Computed values

Cl on C's site next to Mg on Si's site in 4H-SiC (P63mc) (4H polytype, charge -1, C1 symmetry) was studied in HSE06 at r2SCAN's lattice, where its ⟨d(Mg–C)⟩ over 3 C neighbors of the defect Mg equals 2.023 Å.